Compound	System	Functional	Remark	Result
Nb5Te4(110) [I4/m] grown on BaTiO3(210) [P4mm]	-	r2SCAN+rVV10	this method failed a lab check: work of separation	work of separation (WoS) 0.84 J/m²
ZrOS(100) [P213] covered by CoS2(100) [Pa-3]	-	r2SCAN+rVV10 with HSE06 band edges	this method failed a lab check: a barrier's change between two metals on one substrate	n-type SBH 1.78 eV; p-type SBH 1.70 eV
Cd(0001)/TiSi(110)	-	r2SCAN+rVV10	-	interfacial cleavage energy 1.34 J/m²; interfacial work of adhesion (bounded above by 2γ of the metal) 0.92 J/m²; contact angle (CA) 0 deg; interlayer distance at the interface 1.98 Å
Mg0.3125Cd0.125Zn0.5625O/ZnO interface, coherently strained to (0001)-oriented GaN	-	HSE06 with spin–orbit coupling	this method failed a lab check: barrier for holes	valence band offset (Mg0.3125Cd0.125Zn0.5625O relative to ZnO) -0.121 eV
V3Ge on Ga2AsSb(001)	-	r2SCAN meta-GGA	-	areal energy density of the interface 1.26 J/m²
I4/mmm In(101) on F-43m CdS(110)	-	r2SCAN+rVV10	-	closest atomic contact across the interface 2.62 Å; interface dipole Δ -0.96 eV
Li(100) [Im-3m] grown on CdO(100) [Fm-3m]	-	r2SCAN+rVV10	-	closest atomic contact across the interface 1.81 Å; interface dipole Δ -0.48 eV
CdZnTe2(110) contacted by CaSi	-	r2SCAN meta-GGA	-	areal energy density of the interface -0.81 J/m²
3C-SiC(110) contacted by PdH	-	r2SCAN with HSE06 band edges	this method failed its lab check	n-type SBH 0.47 eV; p-type SBH 1.75 eV
Os(0001) on Al2O3(01−12) (corundum structure)	-	r2SCAN+rVV10	this method failed a lab check: a work of adhesion's change between two substrates	interfacial cleavage energy 1.49 J/m²; interfacial work of adhesion (bounded above by 2γ of the metal) 1.49 J/m²; contact angle (CA) 126 deg
Cr(110)/LaAlO3(10−14)	-	r2SCAN+rVV10	this method failed a lab check: a work of adhesion's change between two substrates	interfacial cleavage energy 1.90 J/m²; interfacial work of adhesion (bounded above by 2γ of the metal) 1.90 J/m²; contact angle (CA) 113 deg
hydrogen on an interstitial interface site of a NiSi(001) film on Si(001)	1.12×10¹⁴/cm²	HSE06 hybrid DFT	the contact is strongly strained; an idealized interface; the same calculation in r2SCAN failed its lab check	energy of segregation from the silicon interior to the interface -1.86 eV; interfacial segregation energy relative to bulk NiSi -1.06 eV; solute partitioning energy from silicon into NiSi -0.80 eV